First-principles data

Crystal	Space group	System	Method	Result	experiment
Hf2SnSiO8	I-4m2	+2% biaxial strain in the (100) plane	DFT (PBE)	electron effective mass 0.56 electron masses	-
fcc titanium	-	-	LAK	calculated band gap 0.0 eV	Ti (P63/mmc): band gap = 0 eV (a metal, no gap)